Within PET-MAD, on structures that it relaxed and DFT didn't, the (111) surface of LiRhAl2 in Fm-3m (remark: on (111), next to Al, Li and Rh) is found to have a co-adsorption energy of neighbouring H₂ fragments from a machine-learning interatomic potential at its own optimised geometries of -0.51 eV. The (001) surface plane of monoclinic ordered Ni₃Cd₀.₅Zn₀.₅B₂ in C2/m was studied in PET-MAD, on structures that it relaxed and DFT didn't (remark: on (001), next to Cd and Ni), where its co-adsorption energy of neighbouring H₂ fragments from a machine-learning interatomic potential at its own optimised geometries equals 0.02 eV. The (010) surface plane of orthorhombic HfGaGe in Cmcm was studied in PET-MAD, on structures that it relaxed and DFT didn't (remark: on (010), next to Ge and Hf), where its co-adsorption energy of neighbouring H₂ fragments from a machine-learning interatomic potential at its own optimised geometries equals 0.12 eV. Within PET-MAD, on structures that it relaxed and DFT didn't, the (001) surface plane of tetragonal TiW₂Au in P4/nmm (remark: on (001), next to Au) is found to have a co-adsorption energy of neighbouring H₂ fragments from a machine-learning interatomic potential at its own optimised geometries of -0.13 eV.